Simulation summary

In2GaAs3 in Cmc21 by PBEsol (remark: without LO-TO splitting) -> highest-frequency Γ mode without LO–TO splitting 248 1/cm
Ca3SeC3 in P-6m2, -2.25% [0001] uniaxial strain by B3LYP (remark: without LO-TO splitting) -> highest-frequency Γ mode without LO–TO splitting 1750 1/cm